Simulation summary

* β-Si3N4(0001) with 6.0 NH2 and 6.0 NH per nm², band of the bend of NH bonded to two Si (the 4th highest in wavenumber of 4 such; one mode per cell) at the reacting site after the step N-HfCl3* + NH3 → N-HfCl2(NH2)* + HCl (earlier: HfCl4 binds at N-H and loses Cl as HCl), 1.5 nm² cell: r2SCAN+rVV10 (remark: such values missed their lab check in r2SCAN+rVV10; the product may have lower forms; less sure, as it couples to atoms that were held) harmonic vibrational frequency 709 1/cm, ω_harm (D in place of H) 507 1/cm
* monoclinic HfO2 (space group P21/c), interstitial C, charge +4, C1 symmetry, local vibrational mode: the 2nd highest of 4: HSE06 at r2SCAN's lattice (remark: its lab check passed, but had no case like this; the structure may be metastable in r2SCAN) harmonic frequency 1080 1/cm